1. Cs2K2Zn4SbP3 (space group Cm, no. 8): r2SCAN theoretical energy gap 0.40 eV
2. SrFeRhAs2 (space group I-4m2, no. 119), (100) slab, 6.0-Å-thick slab: PBEsol theoretical energy gap 0.00 eV
3. GaAlAsSb (space group Pmm2, no. 25), (010) slab, 10.5-Å-thick slab: HISS theoretical energy gap 1.20 eV
4. Ag3Te (space group P63/mmc, no. 194): mBEEF theoretical energy gap 0.00 eV
5. PtNi8 (space group I4/mmm, no. 139), (100) slab, 7.5-Å-thick slab: HSE06 theoretical energy gap 0.00 eV
6. Mg2Zn3SSe4 (space group Cm): HSE06 theoretical energy gap 2.86 eV
7. CaLa2Te3 (space group P-3m1, no. 164), (10-10) slab, 15.5-Å-thick slab: r2SCAN theoretical energy gap 0.00 eV
8. Mn8Fe3NiAs4 (space group P-43m, no. 215): PBEsol+DMFT theoretical energy gap 0.00 eV
9. KLiSe (space group P4/nmm, no. 129): HSE06 theoretical energy gap 3.67 eV
10. MgCuAs (space group P63mc, no. 186), (10-10) slab, 10.6-Å-thick slab: HSEsol (remark: doubtful: so small a gap may close between the k-points) theoretical energy gap 0.07 eV
11. MnBiO4 (space group Cmmm, no. 65), (010) slab, 10.1-Å-thick slab: r2SCAN theoretical energy gap 0.00 eV
12. B2NP (space group R3m, no. 160), (11-20) slab, 7.3-Å-thick slab: HSE06 theoretical energy gap 1.26 eV